DFT results

- Zn2SnO4 (P4122) containing 7.7×10²⁰ cm⁻³ substitutional W on Sn sites (6.25% site fraction), non-SOC calculation, ordered array of neutral impurities, host at its undoped r2SCAN lattice constants: LAK on r²SCAN geometries (remark: not checked against measurements; dopant states pin the Fermi level, so the carrier count is an estimate) mean energy of the minority-spin W d level in the conduction band (above the valence band edge) 4.04 eV, bottom of the minority-spin W d level in the conduction band (above the valence band edge) 3.78 eV, top of the minority-spin W d level in the conduction band (above the valence band edge) 4.42 eV, filling of the minority-spin W d level in the conduction band 0.0 %, share on W of the minority-spin W d level in the conduction band 59 %